[r2SCAN+rVV10] glassy (GeO2)0.77(SiO2)0.16(Bi2O3)0.07 (remark: a learned potential made the glass; the cells have voids; this method failed its lab check; its conductivities tend to be low): k_AF (T = 100 K) = 0.309 W m⁻¹ K⁻¹, k_AF (T = 150 K) = 0.387 W m⁻¹ K⁻¹, k_AF (T = 200 K) = 0.434 W m⁻¹ K⁻¹, k_AF (T = 250 K) = 0.467 W m⁻¹ K⁻¹, k_AF (T = 400 K) = 0.522 W m⁻¹ K⁻¹, k_AF (T = 500 K) = 0.541 W m⁻¹ K⁻¹
[r²SCAN] melt-quenched amorphous Fe84Co5B11 (remark: a learned potential made the glass): density = 7.54 g cm⁻³